Computed values

| Formula | Symmetry | Case | Functional | Remark | Result |
|---|---|---|---|---|---|
| Hf3Se7TeZr | P3m1 | - | HSE06 hybrid DFT | doubtful: it includes the strain energy of another functional's geometry | formation energy per atom -1.48 eV/atom |
| O9Si4Sr | P-6c2 | on the lattice of BaSi4O9 | DFT (PBEsol) | - | C33 288.6 GPa; C44 59.70 GPa; isotropic Poisson ratio (VRH) 0.264; polycrystalline P-wave velocity 8.049 km s⁻¹; polycrystalline shear wave velocity 4.557 km s⁻¹; Debye temperature derived from elastic moduli 653.2 K |
| CuSb3Ti2 | P-4m2 | - | DFT-LDA | - | theoretical E_gap 0.00 eV |
| Al2Au2Mg2Sr | R-3m | - | rMS-RPBEl | - | D(E) averaged from about 0.2 eV below to about 0.2 eV above EF 0.517 states/eV per atom |
| WCo2Al3 | P4/mmm | - | mBEEF | - | D(E) averaged from about 0.2 eV below to about 0.2 eV above EF 0.512 states/eV per atom |
| IrOs2 | C2/m | - | DFT (PBEsol) | - | theoretical E_gap 0.00 eV |
| BeZn2Se2Te | P3m1 | - | DFT-LDA | doubtful: it includes the strain energy of another functional's geometry | formation energy per atom -0.55 eV/atom |
| Cs2F6RbSc | Fm-3m | - | r2SCAN meta-GGA | - | theoretical E_gap 7.61 eV |
| Bi2GeSe2Te2 | R-3m | at 4 GPa | r2SCAN meta-GGA | - | volumetric strain -7.998 % |
| Al4InP4Sb | Imm2 | - | DFT (PBEsol) | - | lowest optical phonon frequency at Γ (imaginary shown as negative) 41.68 1/cm |
| Hf2CrSi6 | C222 | - | r2SCAN meta-GGA | - | formation energy per atom -0.29 eV/atom |
| Ag3Ta5 | C2/m | +0.8% biaxial strain in the (010) plane | MACE-MPA-0 (machine-learned potential) | - | cell volume per atom 17.9 Å^3/atom |
| Ca4O10Zr3 | I4/mmm | at 2 GPa | HSE06 hybrid DFT | - | volumetric strain -1.266 % |
| AuS3SrY | Cmcm | - | MACE-MPA-0+D3(BJ) (machine-learned potential) | - | modulus of rigidity (Hill average) 23.97 GPa; VRH Young's modulus 63.29 GPa; energy difference ΔE with respect to the P21/m phase -17.01 meV per atom; isotropic Poisson ratio (VRH) 0.321; polycrystalline P-wave velocity 3.917 km s⁻¹; polycrystalline shear wave velocity 2.013 km s⁻¹ |
| Al4As4InSb | I-4m2 | - | vdW-DF3-opt1 | - | theoretical smallest valence-to-conduction band gap at the same k-point 0.827 eV |
| GdOCl | P4/nmm | +1.5% uniaxial strain along [001] | DFT (PBEsol) | - | strain averaged over the two transverse directions -0.414 % |